HSE06 on r²SCAN geometries gives cubic SiC (3C, F-43m) with 3.12% of the carbon atoms replaced by manganese (1.5×10²¹ cm⁻³) (neutral dopant array, unrelaxed cell (undoped r2SCAN lattice), site symmetry m, SOC off) (remark: not checked against measurements; another form is close in energy, and other methods may prefer it) a mag. moment/dopant of 1 μ_B, a magnetisation projected onto the Mn atom of 1.46 μ_B and a spin moment on the atoms adjacent to Mn of -0.18 μ_B.

LAK on r²SCAN geometries gives InAlP2 (P-4m2) with C on 12.5% of the Al sites (1.4×10²¹ cm⁻³) (ordered alloy, periodic array of neutral dopants, at the undoped r2SCAN lattice, site symmetry m, no spin-orbit coupling) (remark: not checked against measurements; another form is close in energy, and other methods may prefer it) a mag. moment/dopant of 1 μ_B, a magnetisation projected onto the C atom of 0.36 μ_B and a spin moment on the atoms adjacent to C of 0.02 μ_B.

r²SCAN gives 3C-SiC (F-43m) containing 3.0×10²¹ cm⁻³ of substitutional Tl_C (6.25% of the C sublattice) (neutral dopants on a regular lattice, r2SCAN cell of the dopant-free crystal, SOC off) (remark: not checked against measurements) a mag. moment/dopant of 0.31 μ_B, a magnetisation projected onto the Tl atom of 0.06 μ_B and a spin moment on the atoms adjacent to Tl of 0.05 μ_B.

TASK on r²SCAN+rVV10 geometries gives HfS2:Re (space group P-3m1) with Re substituting 2.08% of Hf, [Re_Hf] = 3.1×10²⁰ cm⁻³ (layered bulk crystal, periodic neutral dopants, pristine r2SCAN+rVV10 cell, no SOC) (remark: not checked against measurements) a mag. moment/dopant of 3 μ_B, a magnetisation projected onto the Re atom of 2.41 μ_B and a spin moment on the atoms adjacent to Re of 0.10 μ_B.

LAK on r²SCAN+rVV10 geometries predicts that 2H-WSe2 (P63/mmc) with Tc on 4.17% of the W sites (6.7×10²⁰ cm⁻³) (bulk layered crystal, periodic array of neutral dopants, at the undoped r2SCAN+rVV10 lattice, site symmetry mm2, no spin-orbit coupling) (remark: not checked against measurements; another form is close in energy, and other methods may prefer it) has a mag. moment/dopant of 1 μ_B, a magnetisation projected onto the Tc atom of 0.52 μ_B and a spin moment on the atoms adjacent to Tc of 0.08 μ_B.

TASK on r²SCAN geometries gives Nb-substituted ZnO (P63mc, Zn-site dopant fraction 1.39%, dopant density 5.9×10²⁰ cm⁻³) (periodic neutral dopants, r2SCAN lattice of the undoped material, dopant site symmetry m, SOC not included) (remark: not checked against measurements; another form is close in energy, and other methods may prefer it) a mag. moment/dopant of 1.29 μ_B, a magnetisation projected onto the Nb atom of 1.04 μ_B and a spin moment on the atoms adjacent to Nb of -0.03 μ_B.

r²SCAN on r²SCAN+rVV10 geometries predicts that HfS2 (P-3m1) with V on 4.17% of the Hf sites (6.2×10²⁰ cm⁻³) (bulk layered crystal, periodic array of neutral dopants, at the undoped r2SCAN+rVV10 lattice, no spin-orbit coupling) (remark: not checked against measurements) has a mag. moment/dopant of 1 μ_B, a magnetisation projected onto the V atom of 1.18 μ_B and a spin moment on the atoms adjacent to V of -0.14 μ_B.

r²SCAN gives S-substituted AlN (P63mc, N-site dopant fraction 1.39%, dopant density 6.7×10²⁰ cm⁻³) (periodic neutral dopants, r2SCAN lattice of the undoped material, dopant site symmetry m, SOC not included) (remark: not checked against measurements) a mag. moment/dopant of 1 μ_B, a magnetisation projected onto the S atom of 0.00 μ_B and a spin moment on the atoms adjacent to S of 0.12 μ_B.